* zircon-type scandium orthophosphate, S-for-O substitution: r2SCAN with HSE06 band edges transition level above valence band (+4/+2) 0.55 eV
* BaSrCrAmO6 in C2/c: r2SCAN+U shifted to the HSE06 gap direct absorption at 589 nm 17 per μm
* Fr2AuOH in P21/m: r2SCAN+rVV10 field gradient Vzz (Au) -2.54 ×10²¹ V/m², field gradient's asymmetry (Au) 0.51, quadrupole coupling size (Au) 33.6 MHz, highest NQR line (Au) 17.5 MHz
* KMnTc2O8 (potassium manganese technetium oxide) in P-3m1: DFT (r2SCAN) spin wave stiffness 126 meV Å², exchange stiffness 1.0 pJ/m